Computed values

Formula & Case & Functional & Remark & Mean NN distance d$_{NN}$ of Si [angstrom] & Minimum nearest-neighbour distance of Si [angstrom] & max. Si NN distance [angstrom] & Si off-centering distance [angstrom] & Average nearest-neighbor distance of the replaced atom in the undoped crystal [angstrom] & Average relative lattice constant change expected on relaxing the supercell [%] \\
\hline
MgZnO$_2$ (Pmc21) with Si replacing 12.5% of the Zn atoms, i.e. 2.6×10²¹ Si atoms per cm³ & ordered alloy, periodic array of neutral dopants, at the undoped r2SCAN lattice, site symmetry m & r2SCAN meta-GGA & not checked against measurements; the host is distorted throughout the cell & 1.752 & 1.692 & 1.796 & 0.13 & 1.982 & -0.149 \\